r2SCAN run on CoPt2Ni3Si6 (space group P4mm) finished: volume per atom = 13 Å3/atom
SCAN run on ScZrNO2 (space group #74) finished: volume per atom = 12 Å3/atom